Calculated properties

[LC-ωPBE] trigonal Sc2O2Se (space group P-3m1, No. 164), -3% strain along the [0001] axis, no transverse cell relaxation: calculated smallest direct gap = 7.777 eV, energy relative to the unstrained cell = 11.46 meV/atom, uniaxial stress, positive in tension = -8.544 GPa